Task: estimate the r²SCAN+rVV10 result for the reaction Hf-O + HCl → Hf-Cl + H-O of one molecule with one Hf-O bond in amorphous Hf2Si2O5N2 (at one 2.02 Å bond picked for a low transition state, with the attacked Hf bonded to 3 O and 2 N, and the leaving O to 1 Si and 1 Hf at an angle of 104° to the bond, in the product) (remark: a learned potential made the glass; the attacked bond doesn't fully break).
Answer: net Bader charge of the hafnium atom under attack 2.52 e, net atomic charge of the leaving O from Bader analysis -1.49 e, net Bader charge on the reacting molecule's Cl -0.71 e and Bader charge of the transferred hydrogen 0.67 e

Q: What does r²SCAN+rVV10 give for the reaction Hf-O + H2 → Hf-H + H-O of one molecule with one Hf-O bond in amorphous HfAl2O5 (at one 2 Å bond picked as typical, with the attacked Hf bonded to 7 O, and the leaving O to 1 Al and 2 Hf at angles of 103° and 121° to the bond, with the molecule beside it, before it reacts) (remark: a learned potential made the glass)?
A: The net Bader charge of the hafnium atom under attack is 2.61 e, the net atomic charge of the leaving O from Bader analysis is -1.42 e, the QTAIM charge of the molecule's attacking H atom is -0.02 e and the Bader charge of the transferred hydrogen is -0.02 e.